Calculations on AlGa2GdNi4 (space group #166) with HISS yield a calculated bandgap energy of 0.00 eV.